Simulation summary

Formula, System, Functional, Remark, Longitudinal surface stress along the 7.26 Å edge of the surface cell (negative if compressive) [N/m], "τ_⊥ (surface stress normal to the 7.26 Å cell edge, tension positive) [N/m]", Magnitude of the surface stress f_xy (x along the 7.26 Å cell edge) [N/m]
vacuum-separated HfO2 (111) slab containing 5 cation layers and constructed from the monoclinic structure (space group P21/c), "clean surface, 1×2 supercell", r2SCAN+rVV10, not checked against measurements, 4.87, 2.11, 1.44